{"compound": "K3TaSb2O9", "space_group": "P-3m1", "method": "MACE-MPA-0+D3(BJ) (machine-learned potential)", "lowest optical phonon at the zone centre (negative if imaginary) [cm⁻¹]": 134.4}
{"compound": "Cd5Se4Te", "space_group": "I-4m2", "method": "Stillinger-Weber (force field)", "lowest optical phonon at the zone centre (negative if imaginary) [cm⁻¹]": 49.13}
{"compound": "Ge5C7", "space_group": "P3m1", "system": "at 1 GPa", "method": "r2SCAN+rVV10", "density of states within about 0.4 eV of the Fermi level [states/eV per atom]": 0.138}
{"compound": "BaTiO2S", "space_group": "Pm", "system": "-2.4% uniaxial strain along [010]", "method": "DFT (PBE)", "lattice constant a [Å]": 4.977, "lattice constant b [Å]": 3.695, "lattice constant c [Å]": 5.033, "density [g/cm³]": 4.471, "mean distance to the nearest neighbour [Å]": 2.107, "shortest distance from O to its first shell of neighbours [Å]": 1.744}